Q: What does HSE give for an In_{Si} center in amorphous Si40N40O20 (remark: this method missed its lab check in oxides; a learned potential made the glass; only 3 of 6 sites gave a value)?
A: The spread (1σ) across sites of the vertical defect level above E_v for charge -2 to -1 is 1.47 eV.